First-principles data

monoclinic ZrO2 in P21/c, Al on Zr's site next to a vacancy of O, charge +2, spin 1/2, on the O site with 3 Zr at a mean 2.09 Å, about C1 symmetry, nucleus: O with 3 Zr at 2.02 to 2.23 Å, 2.58 Å from the atom with the most spin / r²SCAN on HSE06 geometries / ¹⁷O quadrupole coupling constant: -1.19 MHz / spin density integrated over the atom's Voronoi cell: 0.063 electrons
m-HfO$_2$, interstitial oxygen neighboring a tin-on-hafnium substitution (O$_{i}$–Sn$_{Hf}$), charge +1, spin 1/2, about C1 symmetry, nucleus: O with 1 Sn at 2.03 Å, 2 Hf at 2.08 to 2.13 Å and 1 O at 2.32 Å, 2.32 Å from the atom with the most spin / r²SCAN on HSE06 geometries / ¹⁷O quadrupole coupling constant: -3.87 MHz / spin density integrated over the atom's Voronoi cell: 0.082 electrons
HfZrO$_4$ in Pc, #7, manganese-on-hafnium substitution (MnHf), polar orthorhombic phase, Hf and Zr in alternate (001) planes, charge -2, spin 5/2, about C1 symmetry, nucleus: O with 2 Zr at 1.97 to 2.07 Å and 1 Mn at 2.21 Å, 2.21 Å from the atom with the most spin, mean of 2 alike / r²SCAN on HSE06 geometries (remark: the sign means little, as η is near 1) / ¹⁷O quadrupole coupling constant: 1.10 MHz
rutile GeO$_2$, manganese-on-germanium substitution (MnGe), charge 0, spin 3/2, about D2h symmetry, nucleus: O with 3 Ge at 1.87 to 1.91 Å, 3.45 Å from the atom with the most spin, mean of 4 alike / r²SCAN on HSE06 geometries / ¹⁷O quadrupole coupling constant: 7.82 MHz / spin density integrated over the atom's Voronoi cell: 0.005 electrons
HfSiO$_4$ in I4$_1$/amd, #141, copper-on-hafnium substitution (CuHf), charge -2, spin 1/2, about C2v symmetry, nucleus: O with 1 Si at 1.61 Å, 1 Cu at 2.11 Å and 1 Hf at 2.17 Å, 2.11 Å from the atom with the most spin, mean of 2 alike / r²SCAN on HSE06 geometries (remark: the sign means little, as η is near 1) / ¹⁷O quadrupole coupling constant: 3.10 MHz
InGaZnO4 in P2/m, Li on Zn's site next to Sn on Ga's site, Ga and Zn ordered in rows, charge +1, spin 1/2, about C1 symmetry, nucleus: O with 2 Ga at 1.97 to 1.98 Å and 1 Li at 2.14 Å, with the most spin / r²SCAN on HSE06 geometries / ¹⁷O quadrupole coupling constant: -8.50 MHz / spin density integrated over the atom's Voronoi cell: 0.636 electrons
theta-Al2O3 in C2/m, Ga on Al's site next to Mg on Al's site, charge 0, spin 1/2, on the Al site with 4 O at a mean 1.77 Å and the Al site with 6 O at a mean 1.93 Å, about C1 symmetry, nucleus: O with 2 Al at 1.72 to 1.73 Å and 1 Mg at 1.96 Å, 2.87 Å from the atom with the most spin / r²SCAN on HSE06 geometries (remark: HSE06, which gave the structure, may spread the hole too far) / ¹⁷O quadrupole coupling constant: 2.32 MHz / spin density integrated over the atom's Voronoi cell: 0.059 electrons
ZnO, iridium-on-zinc substitution (IrZn), charge 0, spin 3/2, about C3v symmetry, nucleus: O with 4 Zn at 1.96 to 1.98 Å, 5.02 Å from the atom with the most spin, mean of 6 alike / r²SCAN on HSE06 geometries (remark: the sign means little, as η is near 1) / ¹⁷O quadrupole coupling constant: 0.16 MHz
monoclinic Ga$_2$O$_3$, zinc-on-gallium substitution neighboring a fluorine-on-oxygen substitution (ZnGa–FO), charge +1, spin 1/2, on the Ga site with 4 O at a mean 1.84 Å and the O site with 3 Ga at a mean 1.91 Å, about C1 symmetry, nucleus: O with 2 Ga at 1.90 to 2.03 Å and 1 Zn at 1.96 Å, with the most spin / r²SCAN on HSE06 geometries / ¹⁷O quadrupole coupling constant: -6.80 MHz / spin density integrated over the atom's Voronoi cell: 0.590 electrons
tetragonal SrTiO$_3$ in I4/mcm, #140, iridium-on-titanium substitution (IrTi), charge 0, spin 1/2, about C1 symmetry, nucleus: O with 2 Ti at 1.88 to 2.03 Å and 2 Sr at 2.67 to 2.69 Å, 4.44 Å from the atom with the most spin / r²SCAN on HSE06 geometries (remark: some of the distortion may be the host's own) / ¹⁷O quadrupole coupling constant: -0.77 MHz / spin density integrated over the atom's Voronoi cell: 0.009 electrons
ZrSiO$_4$ in I4$_1$/amd, #141, oxygen vacancy neighboring the oxygen vacancy (VO–VO), charge -1, spin 1/2, about C2 symmetry, nucleus: O with 1 Si at 1.68 Å and 2 Zr at 2.16 to 2.21 Å, 4.41 Å from the atom with the most spin, mean of 2 alike / r²SCAN on HSE06 geometries (remark: this charge is never the stable one) / ¹⁷O quadrupole coupling constant: -2.49 MHz / spin density integrated over the atom's Voronoi cell: -0.001 electrons
alpha-quartz SiO$_2$ in P3$_2$21, #154, interstitial copper atom neighboring a hafnium-on-silicon substitution (Cu$_{i}$–Hf$_{Si}$), charge 0, spin 1/2, about C1 symmetry, nucleus: O with 1 Si at 1.59 Å and 1 Hf at 1.98 Å, 2.64 Å from the atom with the most spin / r²SCAN on HSE06 geometries (remark: this charge is never the stable one) / ¹⁷O quadrupole coupling constant: -2.56 MHz / spin density integrated over the atom's Voronoi cell: 0.101 electrons